formula  space group  case  method  calculated Eg (direct) [eV]  directionally averaged hole effective mass (harmonic mean) [m0]  median of the optical transition energies [eV]  ΔE vs. the undeformed cell [meV/atom]  average in-plane normal stress (+ tensile, − compressive) [GPa]
MgSrO4  C2, #5  (100)-plane biaxial strain: +1%  hybrid DFT (HSE06)  5.255  1.834  12.34  1.247  1.948